DFT (r2SCAN) gives Ga2Mg6Sr [P4/mmm] a spectral position of the reflectivity minimum of 680 nm and a reflectance at the local minimum of the reflection spectrum of 70 %.
DFT (r2SCAN) gives Ga3Ir4MgY2 [P-4m2] a spectral position of the reflectivity minimum of 490 nm and a reflectance at the local minimum of the reflection spectrum of 52 %.
DFT (r2SCAN) predicts that LuNi2Si2 [I4/mmm] has a spectral position of the reflectivity minimum of 470 nm and a reflectance at the local minimum of the reflection spectrum of 36 %.
DFT (r2SCAN) predicts that η-carbide-type OTi3Zn3 has a spectral position of the reflectivity minimum of 460 nm and a reflectance at the local minimum of the reflection spectrum of 44 %.
DFT (r2SCAN) gives HfNiP [P-6m2] a spectral position of the reflectivity minimum of 580 nm and a reflectance at the local minimum of the reflection spectrum of 39 %.
DFT (r2SCAN) gives AgCa2Si3Zn4 [P-4m2] a spectral position of the reflectivity minimum of 660 nm and a reflectance at the local minimum of the reflection spectrum of 42 %.
DFT (r2SCAN) gives Zr2As2TeSe [Imm2] a spectral position of the reflectivity minimum of 460 nm and a reflectance at the local minimum of the reflection spectrum of 40 %.
DFT (r2SCAN) predicts that ZrCoNi4 [F-43m] has a spectral position of the reflectivity minimum of 410 nm and a reflectance at the local minimum of the reflection spectrum of 46 %.
DFT (r2SCAN) predicts that AgAl2 [Pmmn] has a spectral position of the reflectivity minimum of 550 nm and a reflectance at the local minimum of the reflection spectrum of 76 %.
DFT (r2SCAN) predicts that MgPtZn2 [Fm-3m] has a spectral position of the reflectivity minimum of 490 nm and a reflectance at the local minimum of the reflection spectrum of 22 %.
DFT (r2SCAN) predicts that CoGaNiTi [F-43m] has a spectral position of the reflectivity minimum of 480 nm and a reflectance at the local minimum of the reflection spectrum of 40 %.
DFT (r2SCAN) predicts that Au2CaGa [R-3m] has a spectral position of the reflectivity minimum of 410 nm and a reflectance at the local minimum of the reflection spectrum of 25 %.
DFT (r2SCAN) gives BaCa3Pd [Pm-3m] a spectral position of the reflectivity minimum of 400 nm and a reflectance at the local minimum of the reflection spectrum of 36 %.
DFT (r2SCAN) predicts that CuGe2LaNi [P4/nmm] has a spectral position of the reflectivity minimum of 550 nm and a reflectance at the local minimum of the reflection spectrum of 40 %.
DFT (r2SCAN) gives AgBa2In [P4/mmm] a spectral position of the reflectivity minimum of 650 nm and a reflectance at the local minimum of the reflection spectrum of 45 %.
DFT (r2SCAN) gives HfIr4ScSi2 [Amm2] a spectral position of the reflectivity minimum of 660 nm and a reflectance at the local minimum of the reflection spectrum of 43 %.